DFT results

- exchange reaction AlF3(g) + SiH2I2(g) → AlF2I(g) + SiH2FI(g): transition-state theory with Eckart tunneling on r2SCAN-D4//ωB97X-D3(BJ) (remark: not checked against measurements; overstated, as the saddle lies below the reactants) base-10 logarithm of the limiting high-pressure rate constant k∞ in cm³ molecule⁻¹ s⁻¹ at 100 °C -13.2, base-10 logarithm of the limiting high-pressure rate constant k∞ in cm³ molecule⁻¹ s⁻¹ at 200 °C -13.5, base-10 logarithm of the limiting high-pressure rate constant k∞ in cm³ molecule⁻¹ s⁻¹ at 300 °C -13.6, base-10 logarithm of the limiting high-pressure rate constant k∞ in cm³ molecule⁻¹ s⁻¹ at 400 °C -13.7
- the gas-phase oxidative addition RuCl4 + H2 → RuH2Cl4: transition-state theory with Eckart tunneling on ωB97M-V//ωB97X-D3(BJ) (remark: this method missed its lab check on rates; a ground state's spin is unsure; spin-contaminated; part of the path wasn't followed, so the barrier may be higher; a far lower saddle may exist; may be far slower at low pressure) base-10 logarithm of the limiting high-pressure rate constant k∞ in cm³ molecule⁻¹ s⁻¹ at 100 °C -28.3, base-10 logarithm of the limiting high-pressure rate constant k∞ in cm³ molecule⁻¹ s⁻¹ at 200 °C -24.7, base-10 logarithm of the limiting high-pressure rate constant k∞ in cm³ molecule⁻¹ s⁻¹ at 300 °C -22.3, base-10 logarithm of the limiting high-pressure rate constant k∞ in cm³ molecule⁻¹ s⁻¹ at 400 °C -20.6
- gas-phase reaction MoOF4 + Si(NH2)(OSiH3)3 → Mo(NHSi(OSiH3)3)(OH)F4, second reactant: a molecular model of an amino group on oxide; surface modeled: silicon oxynitride: transition-state theory with Eckart tunneling on PBE0-D3(BJ)//ωB97X-D3(BJ) (remark: not checked against measurements) base-10 logarithm of the limiting high-pressure rate constant k∞ in cm³ molecule⁻¹ s⁻¹ at 100 °C -34.4, base-10 logarithm of the limiting high-pressure rate constant k∞ in cm³ molecule⁻¹ s⁻¹ at 200 °C -30.8, base-10 logarithm of the limiting high-pressure rate constant k∞ in cm³ molecule⁻¹ s⁻¹ at 300 °C -28.4, base-10 logarithm of the limiting high-pressure rate constant k∞ in cm³ molecule⁻¹ s⁻¹ at 400 °C -26.7
- GeCl4 + SiHCl3 → GeCl3SiCl3 + HCl (silylation, gas phase): transition-state theory with Eckart tunneling on PW6B95-D3(BJ)//ωB97X-D3(BJ) (remark: not checked against measurements) base-10 logarithm of the limiting high-pressure rate constant k∞ in cm³ molecule⁻¹ s⁻¹ at 100 °C -49.5, base-10 logarithm of the limiting high-pressure rate constant k∞ in cm³ molecule⁻¹ s⁻¹ at 200 °C -42.1, base-10 logarithm of the limiting high-pressure rate constant k∞ in cm³ molecule⁻¹ s⁻¹ at 300 °C -37.3, base-10 logarithm of the limiting high-pressure rate constant k∞ in cm³ molecule⁻¹ s⁻¹ at 400 °C -33.8
- gas-phase reaction Zr(N(CH3)2)4 + cyclo[CH2SiH2CH2SiH2] → Zr(CH2SiH2CH2SiH2N(CH3)2)(N(CH3)2)3, second reactant: a molecular model of a carbosilane ring of two Si; surface modeled: a low-k organosilicate: transition-state theory with Eckart tunneling on r2SCAN-D4//ωB97X-D3(BJ) (remark: not checked against measurements; another of the model's groups binds in the highest saddle, which may lie too low) base-10 logarithm of the limiting high-pressure rate constant k∞ in cm³ molecule⁻¹ s⁻¹ at 100 °C -22.6, base-10 logarithm of the limiting high-pressure rate constant k∞ in cm³ molecule⁻¹ s⁻¹ at 200 °C -21.4, base-10 logarithm of the limiting high-pressure rate constant k∞ in cm³ molecule⁻¹ s⁻¹ at 300 °C -20.5, base-10 logarithm of the limiting high-pressure rate constant k∞ in cm³ molecule⁻¹ s⁻¹ at 400 °C -19.9
- gas-phase ligand-exchange reaction IrF6 + SiH3N(CH3)2 → Ir(N(CH3)2)F5 + SiH3F: transition-state theory with Eckart tunneling on PBE0-D3(BJ)//ωB97X-D3(BJ) (remark: not checked against measurements; in ωB97M-V at 300 °C it's limited by collisions, so only an upper bound; needs a change of spin, so may be far slower; overstated, as the saddle lies below the reactants; strong spin-orbit coupling is left out) log10 k at 100 °C (quartet path, high-pressure limit, k in cm³ molecule⁻¹ s⁻¹) -9.9, log10 k at 200 °C (quartet path, high-pressure limit, k in cm³ molecule⁻¹ s⁻¹) -10.5, log10 k at 300 °C (quartet path, high-pressure limit, k in cm³ molecule⁻¹ s⁻¹) -10.9, log10 k at 400 °C (quartet path, high-pressure limit, k in cm³ molecule⁻¹ s⁻¹) -11.2
- gas-phase abstraction from MoF6 by atomic hydrogen to form MoF5 and HF: transition-state theory with Eckart tunneling on r2SCAN-D4//ωB97X-D3(BJ) (remark: not checked against measurements) base-10 logarithm of the limiting high-pressure rate constant k∞ in cm³ molecule⁻¹ s⁻¹ at 100 °C -10.8, base-10 logarithm of the limiting high-pressure rate constant k∞ in cm³ molecule⁻¹ s⁻¹ at 200 °C -10.5, base-10 logarithm of the limiting high-pressure rate constant k∞ in cm³ molecule⁻¹ s⁻¹ at 300 °C -10.3, base-10 logarithm of the limiting high-pressure rate constant k∞ in cm³ molecule⁻¹ s⁻¹ at 400 °C -10.1
- gas-phase reaction MoOCl4 + Si(OH)2(OSiH3)2 → MoO(OSi(OH)(OSiH3)2)Cl3 + HCl, second reactant: a molecular model of a geminal silanol; surface modeled: silica: transition-state theory with Eckart tunneling on r2SCAN-D4//ωB97X-D3(BJ) (remark: not checked against measurements) base-10 logarithm of the limiting high-pressure rate constant k∞ in cm³ molecule⁻¹ s⁻¹ at 100 °C -17.3, base-10 logarithm of the limiting high-pressure rate constant k∞ in cm³ molecule⁻¹ s⁻¹ at 200 °C -17.2, base-10 logarithm of the limiting high-pressure rate constant k∞ in cm³ molecule⁻¹ s⁻¹ at 300 °C -17.1, base-10 logarithm of the limiting high-pressure rate constant k∞ in cm³ molecule⁻¹ s⁻¹ at 400 °C -17.0
- gas-phase reaction MoO2Br2 + SiF(OH)(OSiH3)2 → MoO2(OSiF(OSiH3)2)Br + HBr, second reactant: a molecular model of a silanol beside a fluoride; surface modeled: silica: transition-state theory with Eckart tunneling on PBE0-D3(BJ)//ωB97X-D3(BJ) (remark: not checked against measurements) base-10 logarithm of the limiting high-pressure rate constant k∞ in cm³ molecule⁻¹ s⁻¹ at 100 °C -22.4, base-10 logarithm of the limiting high-pressure rate constant k∞ in cm³ molecule⁻¹ s⁻¹ at 200 °C -21.4, base-10 logarithm of the limiting high-pressure rate constant k∞ in cm³ molecule⁻¹ s⁻¹ at 300 °C -20.6, base-10 logarithm of the limiting high-pressure rate constant k∞ in cm³ molecule⁻¹ s⁻¹ at 400 °C -20.1
- the gas-phase silylation Al(CH3)2Cl + SiH2Cl2 → Al(SiHCl2)(CH3)2 + HCl: transition-state theory with Eckart tunneling on PW6B95-D3(BJ)//ωB97X-D3(BJ) (remark: not checked against measurements) base-10 logarithm of the limiting high-pressure rate constant k∞ in cm³ molecule⁻¹ s⁻¹ at 100 °C -36.5, base-10 logarithm of the limiting high-pressure rate constant k∞ in cm³ molecule⁻¹ s⁻¹ at 200 °C -31.8, base-10 logarithm of the limiting high-pressure rate constant k∞ in cm³ molecule⁻¹ s⁻¹ at 300 °C -28.7, base-10 logarithm of the limiting high-pressure rate constant k∞ in cm³ molecule⁻¹ s⁻¹ at 400 °C -26.5
- gas-phase reaction MoO2Br2 + cyclo[NHSiH2NHSiH2] → MoO2(cyclo[NSiH2NHSiH2])Br + HBr, second reactant: a molecular model of a silazane ring of two Si; surface modeled: silicon nitride: transition-state theory with Eckart tunneling on r2SCAN-D4//ωB97X-D3(BJ) (remark: not checked against measurements; a structure keeps a stray imaginary mode) base-10 logarithm of the limiting high-pressure rate constant k∞ in cm³ molecule⁻¹ s⁻¹ at 100 °C -20.7, base-10 logarithm of the limiting high-pressure rate constant k∞ in cm³ molecule⁻¹ s⁻¹ at 200 °C -19.5, base-10 logarithm of the limiting high-pressure rate constant k∞ in cm³ molecule⁻¹ s⁻¹ at 300 °C -18.7, base-10 logarithm of the limiting high-pressure rate constant k∞ in cm³ molecule⁻¹ s⁻¹ at 400 °C -18.1
- the gas-phase insertion SiH(CH3)3 + SiHCl → CH3Si(CH3)2SiH2Cl: transition-state theory with Eckart tunneling on ωB97M-V//ωB97X-D3(BJ) (remark: this method missed its lab check on rates; overstated, as the saddle lies below the reactants; may be far slower at low pressure) base-10 logarithm of the limiting high-pressure rate constant k∞ in cm³ molecule⁻¹ s⁻¹ at 100 °C -13.4, base-10 logarithm of the limiting high-pressure rate constant k∞ in cm³ molecule⁻¹ s⁻¹ at 200 °C -13.6, base-10 logarithm of the limiting high-pressure rate constant k∞ in cm³ molecule⁻¹ s⁻¹ at 300 °C -13.7, base-10 logarithm of the limiting high-pressure rate constant k∞ in cm³ molecule⁻¹ s⁻¹ at 400 °C -13.7
- vapor-phase conversion of PtCl2(CO) into PtH(SiH3)Cl2(CO) via SiH4 oxidative addition: transition-state theory with Eckart tunneling on CCSD(T)//ωB97X-D3(BJ) (remark: the same calculation in ωB97M-V missed its lab check on rates; in ωB97M-V at 300 °C it's limited by collisions, so only an upper bound; part of the path wasn't followed, so the barrier may be higher; overstated, as the saddle lies below the reactants; may be far slower at low pressure; its basis overbinds saddles with such heavy atoms, so the barrier is probably too low) base-10 logarithm of the limiting high-pressure rate constant k∞ in cm³ molecule⁻¹ s⁻¹ at 100 °C -9.4, base-10 logarithm of the limiting high-pressure rate constant k∞ in cm³ molecule⁻¹ s⁻¹ at 200 °C -9.3, base-10 logarithm of the limiting high-pressure rate constant k∞ in cm³ molecule⁻¹ s⁻¹ at 300 °C -9.3, base-10 logarithm of the limiting high-pressure rate constant k∞ in cm³ molecule⁻¹ s⁻¹ at 400 °C -9.3
- gas-phase abstraction from Pt(CH3)2(CO)2 by atomic hydrogen to form Pt(CH2)(CH3)(CO)2 and H2: transition-state theory with Eckart tunneling on PBE0-D3(BJ)//ωB97X-D3(BJ) (remark: not checked against measurements) base-10 logarithm of the limiting high-pressure rate constant k∞ in cm³ molecule⁻¹ s⁻¹ at 100 °C -12.9, base-10 logarithm of the limiting high-pressure rate constant k∞ in cm³ molecule⁻¹ s⁻¹ at 200 °C -12.5, base-10 logarithm of the limiting high-pressure rate constant k∞ in cm³ molecule⁻¹ s⁻¹ at 300 °C -12.2, base-10 logarithm of the limiting high-pressure rate constant k∞ in cm³ molecule⁻¹ s⁻¹ at 400 °C -11.9
- exchange reaction AlH(CH3)2(g) + BCl3(g) → AlH(CH3)Cl(g) + BCl2CH3(g): transition-state theory with Eckart tunneling on ωB97M-V//ωB97X-D3(BJ) (remark: not checked against measurements; overstated, as the saddle lies below the reactants) base-10 logarithm of the limiting high-pressure rate constant k∞ in cm³ molecule⁻¹ s⁻¹ at 100 °C -15.9, base-10 logarithm of the limiting high-pressure rate constant k∞ in cm³ molecule⁻¹ s⁻¹ at 200 °C -15.6, base-10 logarithm of the limiting high-pressure rate constant k∞ in cm³ molecule⁻¹ s⁻¹ at 300 °C -15.4, base-10 logarithm of the limiting high-pressure rate constant k∞ in cm³ molecule⁻¹ s⁻¹ at 400 °C -15.2
- SiH3I + SiH4 → Si2H6 + HI (silylation, gas phase): transition-state theory with Eckart tunneling on r2SCAN-D4//ωB97X-D3(BJ) (remark: not checked against measurements) base-10 logarithm of the limiting high-pressure rate constant k∞ in cm³ molecule⁻¹ s⁻¹ at 100 °C -39.2, base-10 logarithm of the limiting high-pressure rate constant k∞ in cm³ molecule⁻¹ s⁻¹ at 200 °C -33.5, base-10 logarithm of the limiting high-pressure rate constant k∞ in cm³ molecule⁻¹ s⁻¹ at 300 °C -29.7, base-10 logarithm of the limiting high-pressure rate constant k∞ in cm³ molecule⁻¹ s⁻¹ at 400 °C -26.9